{"formula": "O out-diffusion at the N-terminated ε-TaN(10-11) surface", "case": "8 O* per cell, areal density 9.5 nm⁻², weakest-binding O emerging from its minimum-energy site ≤ 2.15 Å deep to its minimum-energy surface site, other O* staying adsorbed", "xc": "rev-vdW-DF2", "remark": "not checked against measurements; the layer reconstructs the surface, and other reconstructions may be lower; a whole plane shifted sideways, so it may depend on the slab's size; the highest saddle may be that of a move along the surface; the saddle leads to a state with a displaced host atom; not the effective barrier, as the route passes a lower minimum that would trap the atom", "energy of the saddle point relative to the starting site, without zero-point energy [eV]": 2.25}
{"formula": "outward diffusion of N at the Ni/Si-terminated NiSi(010) surface", "case": "axes b < a < c, 1.7 N atoms/nm², from its most stable site 2.15 to 4.3 Å deep to that up to 2.15 Å deep", "xc": "rev-vdW-DF2", "remark": "not checked against measurements; run without spin, though it may be magnetic; the saddle leads to a state with a displaced host atom; not the effective barrier, as the route passes a lower minimum that would trap the atom", "energy of the saddle point relative to the starting site, without zero-point energy [eV]": 0.42}